KFe2Cl6 (space group P-1) / r2SCAN+U+rVV10 / hole eff. mass (8° from [10$\bar{1}$]) 44 mₑ
tetragonal PtCuIn$_{4}$ (space group P4/mmm) / r²SCAN / interband contribution to ε$_{2}$ at 0.5 eV 64 / interband contribution to ε$_{2}$ at 0.75 eV 42 / interband contribution to ε$_{2}$ at 1 eV 27 / interband contribution to ε$_{2}$ at 1.25 eV 17 / interband contribution to ε$_{2}$ at 1.5 eV 13 / interband contribution to ε$_{2}$ at 2 eV 15
monoclinic C$_{6}$H$_{8}$CdClO$_{3}$P (space group C2/c) / r2SCAN+rVV10 / rigidity modulus 9.6 GPa / Young's modulus 25.5 GPa / ν 0.33 / ρ 2.39 g cm⁻³ / bulk modulus 24.6 GPa / A^U 1.4
Co2Pt3Cu (space group P4/mmm) / r²SCAN (remark: metallic, and in good metals electrons carry most of the heat) / PBEsol Wiedemann-Franz electronic thermal conductivity κ$_{el}$ at 300 K 150 W/m·K / B/G ratio 2.40 / P-wave velocity V$_{P}$ 4.71 km/s / transverse acoustic velocity 2.44 km/s / Debye velocity 2.73 km/s / T$_{Debye}$ 342 K / minimum lattice contribution to the thermal conductivity 0.95 W/m·K